Computed values

## Fe2Rh3Al (P-3m1)
r2SCAN results
density: 9.28 g/cm^3
ΔE vs. competing phases: 12 meV atom⁻¹
cohesive energy: 5.42 eV atom⁻¹
DOS at the Fermi level: 0.80 per eV per atom

## Mg2MoN3 (Cmcm)
r2SCAN results
density: 4.41 g/cm^3
ΔE vs. competing phases: 134 meV atom⁻¹
cohesive energy: 4.79 eV atom⁻¹
DOS at the Fermi level: 0.16 per eV per atom

## SrTiO3 (R3c)
r2SCAN results
density: 5.10 g/cm^3
cohesive energy: 6.45 eV atom⁻¹
expt.: SrTiO3 (tausonite, cubic perovskite, Pm-3m): density 5.12 g/cm³

## KSc2ZrO2N2 (R-3m)
r²SCAN+rVV10 results
density: 4.63 g/cm^3
ΔE vs. competing phases: 20 meV atom⁻¹
cohesive energy: 6.44 eV atom⁻¹
DOS at the Fermi level: 0.12 per eV per atom

## Tc3N (P-6m2)
r2SCAN results
density: 10.68 g/cm^3
cohesive energy: 5.96 eV atom⁻¹
DOS at the Fermi level: 0.563 per eV per atom

## WSb2O6 (P-1)
r2SCAN results
density: 6.77 g/cm^3
ΔE vs. competing phases: -23 meV atom⁻¹
cohesive energy: 5.18 eV atom⁻¹
expt.: WSb2O6 (tungstibite, P21212): density 6.9 g/cm³ (single crystal)

## K3GaI6 (Cmc2_1)
r2SCAN results
density: 3.31 g/cm^3
ΔE vs. competing phases: 66 meV atom⁻¹
cohesive energy: 2.52 eV atom⁻¹

## Ti2NbB6 (P6/mmm)
r2SCAN results
density: 5.35 g/cm^3
ΔE vs. competing phases: 8 meV atom⁻¹
DOS at the Fermi level: 0.23 per eV per atom

## CuPS (Pnma)
r2SCAN results
density: 4.05 g/cm^3
ΔE vs. competing phases: 3 meV atom⁻¹
cohesive energy: 3.71 eV atom⁻¹
DOS at the Fermi level: 0.04 per eV per atom

## Sc2NiIn (Fm-3m)
PBEsol results
density: 5.87 g/cm^3
ΔE vs. competing phases: 147 meV atom⁻¹
DOS at the Fermi level: 0.76 per eV per atom

## ZnIn2GeN4 (I-42m)
r2SCAN results
density: 6.56 g/cm^3
ΔE vs. competing phases: 45 meV atom⁻¹
cohesive energy: 3.82 eV atom⁻¹

## Er2Ni2Si3 (Cmcm)
r2SCAN results
density: 7.95 g/cm^3
ΔE vs. competing phases: 52 meV atom⁻¹
DOS at the Fermi level: 0.43 per eV per atom

## LiLa2O2(AsO4) (C2)
r2SCAN results
density: 5.41 g/cm^3
ΔE vs. competing phases: 41 meV atom⁻¹
cohesive energy: 5.75 eV atom⁻¹

## RuOCl4 (I4)
optB86b-vdW results
density: 3.04 g/cm^3
ΔE vs. competing phases: 81 meV atom⁻¹

## CdGa3SiP5 (C222_1)
r2SCAN results
density: 4.06 g/cm^3
ΔE vs. competing phases: 21 meV atom⁻¹
cohesive energy: 3.53 eV atom⁻¹

## In2Te3Se2 (Cc)
r2SCAN results
density: 5.32 g/cm^3
ΔE vs. competing phases: 61 meV atom⁻¹
cohesive energy: 2.76 eV atom⁻¹

## iron antimonate (Cmmm)
r²SCAN+U results
density: 6.01 g/cm^3
expt.: FeSbO4 (rutile, P42/mnm): density 6 g/cm³ (powder)

## VO2(M1) (P21/c)
r²SCAN+U results
density: 4.64 g/cm^3
ΔE vs. competing phases: 9 meV atom⁻¹
expt.: density 4.65 g/cm³

## Mn2BiTe (P-6m2)
r2SCAN results
density: 7.55 g/cm^3
ΔE vs. competing phases: 99 meV atom⁻¹
cohesive energy: 2.98 eV atom⁻¹
DOS at the Fermi level: 0.26 per eV per atom

## L12 Pd3Pt (Pm-3m)
r2SCAN results
density: 14.22 g/cm^3
ΔE vs. competing phases: 4 meV atom⁻¹
cohesive energy: 4.52 eV atom⁻¹
DOS at the Fermi level: 1.35 per eV per atom

## half-Heusler ZrRuTe
r²SCAN+rVV10 results
density: 8.61 g/cm^3
ΔE vs. competing phases: -61 meV atom⁻¹
cohesive energy: 5.89 eV atom⁻¹

## Rb2AuPO4 (Cc)
r2SCAN results
density: 4.65 g/cm^3
cohesive energy: 4.36 eV atom⁻¹

## Hf2Mo3Si (P63/mmc)
r2SCAN results
density: 10.85 g/cm^3
ΔE vs. competing phases: 88 meV atom⁻¹
cohesive energy: 6.08 eV atom⁻¹
DOS at the Fermi level: 0.70 per eV per atom

## Tl2HgS4 (P-42m)
r²SCAN+rVV10 results
density: 6.65 g/cm^3
ΔE vs. competing phases: 78 meV atom⁻¹
cohesive energy: 2.72 eV atom⁻¹